Computed values

GaInSc2O6 in #146, R3 atomic arrangement with 62% mixed pairs; PBE0 (remark: doubtful: it includes the strain energy of another functional's geometry); relative energy vs. the R3 ordering with 100% heteroatomic pairs: 5.345 meV/atom
ScLuY2O6 in #146, R3 atomic arrangement with 23% mixed pairs; HSEsol (remark: doubtful: it includes the strain energy of another functional's geometry); relative energy vs. the R3 ordering with 100% heteroatomic pairs: 16.39 meV/atom
BiAlSc2O6 in #146, R3 atomic arrangement with 25% mixed pairs; LAK (remark: doubtful: it includes the strain energy of another functional's geometry); relative energy vs. the R3 ordering with 100% heteroatomic pairs: -31.39 meV/atom
Al2GaYO6 in #155, R3 atomic arrangement with 25% mixed pairs; PBEsol (remark: doubtful: it includes the strain energy of another functional's geometry); relative energy vs. the R3 ordering with 100% heteroatomic pairs: 74.95 meV/atom
AlGa2InO6 in #146, R3 atomic arrangement with 46% mixed pairs; PBE; relative energy vs. the R3 ordering with 100% heteroatomic pairs: 29.37 meV/atom
ZrBi2PbO6 in #146, R3 atomic arrangement with 80% mixed pairs; LDA; relative energy vs. the R3 ordering with 100% heteroatomic pairs: 4.400 meV/atom